HSE06 gives TiSi2C3 (P3m1) a calculated minimum vertical band gap of 2.063 eV.

mBEEF gives the CdZn4S2Se3 (11-20) surface (R3m) (7.9 Å slab) a calculated minimum vertical band gap of 2.504 eV.

HSE06 gives the Ga5NAs4 (100) surface (Imm2) (7.7 Å slab) a calculated minimum vertical band gap of 2.047 eV.

r2SCAN+rVV10 gives AgTaO3 (P4/mbm) a calculated minimum vertical band gap of 2.130 eV.

LDA predicts that a (11-20) surface slab of TlCdInBr6 (around 10 angstroms thick, outermost bromine swapped out for iodine) has a calculated minimum vertical band gap of 2.320 eV.

HSE06 predicts that Ga3P2As (Cc) has a calculated minimum vertical band gap of 2.190 eV.

HSE06+D3(BJ) predicts that a two-dimensional (2D) nanosheet of Ta2W3S8Se2 (Cm) (1-layer-thick film) has a calculated minimum vertical band gap of 0.676 eV.

r²SCAN gives MgCdHgS3 (Imm2) a calculated minimum vertical band gap of 1.444 eV.